First-principles data

Calculations on the band of the antisymmetric deformation of CH3 bonded to C (mixed with the scissor of CH2 bonded to C and N; antisymmetric deformation of CH3 bonded to N; 7 modes per cell) at the reacting site after the step N-H* + Hf(NEtMe)4 → N-Hf(NEtMe)3* + HNEtMe on α-cristobalite SiO2(101) surface with 4.9 NH2/nm² (1.6 nm² cell) with r2SCAN+rVV10 (remark: one of several forms of this termination; the product may have lower forms) yield a band composition (share of the assigned motion) of 57 %.
With r2SCAN+rVV10, we obtain for the band of the bend of CH bonded to two C (mixed with the C-C stretch of CH bonded to two C; skeletal bend at C bonded to two C and N; the 2nd highest in wavenumber of 9 such; one mode per cell) at the reacting site after the step OH* + aniline → NHPh* + H2O on hydroxylated m-HfO2(-111) surface (OH coverage: 2.3 nm⁻² terminal, 2.3 nm⁻² bridging) (1.3 nm² cell) (remark: the product may have lower forms) a band composition (share of the assigned motion) of 46 %.
Calculations on the band of the wag of CH2 bonded to C and N (3 modes per cell) at the reacting site after the step Si-H* + Hf(NEtMe)4 → Si-Hf(NEtMe)3* + HNEtMe on H-terminated Si(111) (one H per surface Si atom) (1.2 nm² cell) with r2SCAN+rVV10 (remark: the product may have lower forms) yield a band composition (share of the assigned motion) of 72 %.
With r2SCAN+rVV10, we obtain for the band of the skeletal bend at N bonded to two C and two Ru (mixed with the rock of CH3 bonded to N; symmetric Ru-N stretch of N bonded to two C and two Ru; the highest in wavenumber of 3 such; one mode per cell) at the reacting site before the step NMe2* + H* → HNMe2 (earlier: HNMe2 dissociates at a bond to H) on bare Ru(0001) (1.0 nm² cell) a band composition (share of the assigned motion) of 52 %.
Calculations on the band of the twist of CH2 bonded to C and Si (mixed with the rock of CH3 bonded to C; the lower in wavenumber of 2 such; one mode per cell) at the reacting site after the step N-H* + Si(nPr)Cl3 → N-Si(nPr)Cl2* + HCl on β-phase Si3N4 (0001) surface with areal densities of 6.0 NH2/nm² and 6.0 NH/nm² (1.5 nm² cell) with r2SCAN+rVV10 (remark: the product may have lower forms) yield a band composition (share of the assigned motion) of 42 %.
Calculations on the band of the wag of SiH2 bonded to Cl and O (mixed with the scissor of SiH2 bonded to Cl and O; bend of OH bonded to two Al; one mode per cell) at the reacting site after the step O-H* + SiH2Cl2 → O-SiH2Cl* + HCl on hydroxylated α-Al2O3(0001) surface with 15.3 bridging OH groups per nm² (1.4 nm² cell) with r2SCAN+rVV10 (remark: the product may have lower forms) yield a band composition (share of the assigned motion) of 45 %.
Calculations on the band of the bend of CH bonded to two C (mixed with the bend of CH bonded to two C and Cu; the 6th highest in wavenumber of 8 such; one mode per cell) at the reacting site after the step aniline → NHPh* + H* (aniline dissociates at a bond to H) on bare Cu(111) surface (0.9 nm² cell) with r2SCAN+rVV10 (remark: the product may have lower forms) yield a band composition (share of the assigned motion) of 65 %.
With r2SCAN+rVV10, we obtain for the band of the scissor of NH2 bonded to Ga (mixed with the antisymmetric deformation of NH3 bonded to Ga; the 2nd highest in wavenumber of 4 such; 3 modes per cell) on GaN(0001) surface with 75% of the surface Ga sites terminated by NH2 and 25% by NH3 (1.0 nm² cell) (remark: the slab has an unscreened polarization field) a band composition (share of the assigned motion) of 79 %.
Calculations on the band of the symmetric Si-N stretch of NH bonded to two Si (one mode per cell) on amorphous Si2N2O with 1.7 NH2, 3.4 OH and 3.4 NH per nm² (1.2 nm² cell) with r2SCAN+rVV10 (remark: one small patch, and a learned potential made the glass; less sure, as it couples to atoms that were held) yield a band composition (share of the assigned motion) of 37 %.
With r2SCAN+rVV10, we obtain for the band of the rock of CH2 bonded to C and N (mixed with the rock of CH3 bonded to C; rock of CH3 bonded to N; the higher in wavenumber of 2 such; 2 modes per cell) at the reacting site after the step Ge-H* + Hf(NEtMe)4 → Ge-Hf(NEtMe)3* + HNEtMe on H–Ge(100)(2×1) with one Ge–H bond per dimer atom (1.3 nm² cell) (remark: the product may have lower forms) a band composition (share of the assigned motion) of 31 %.
Calculations on the band of the torsion of SH bonded to Zn (mixed with the bend of SH bonded to three Zn; the higher in wavenumber of 2 such; one mode per cell) on H2S-covered zinc-blende ZnS(110) (one molecule per topmost Zn, degree of dissociation into SH and H equal to 1/3) (1.2 nm² cell) with r2SCAN+rVV10 yield a band composition (share of the assigned motion) of 64 %.
With r2SCAN+rVV10, we obtain for the band of the rock of SiH3 bonded to C (mixed with the motion of the slab's own bonds; the higher in wavenumber of 2 such; one mode per cell) at the reacting site after the step SiH4(g) → SiH3* + H* (at two bonded surface atoms (bare Si and bare C)) on otherwise H-covered 4H-SiC(11-20) (1.1 nm² cell) (remark: the product may have lower forms) a band composition (share of the assigned motion) of 68 %.
With r2SCAN+rVV10, we obtain for the band of the rock of NH2 bonded to Al (mixed with the wag of NH2 bonded to Al; the higher in wavenumber of 2 such; one mode per cell) at the reacting site after the step N-H* + HfCl4 → N-HfCl3* + HCl on AlN(10-10), with one NH2 on each top Al and one H on each top N (0.9 nm² cell) (remark: noisy force constants; the product may have lower forms) a band composition (share of the assigned motion) of 46 %.
With r2SCAN+rVV10, we obtain for the band of the torsion of OH bonded to Ta (mixed with the Ta-O stretch of OH bonded to Ta; one mode per cell) on amorphous Ta2O5 with 4.7 OH/nm² (1.3 nm² cell) (remark: one small patch, and a learned potential made the glass) a band composition (share of the assigned motion) of 72 %.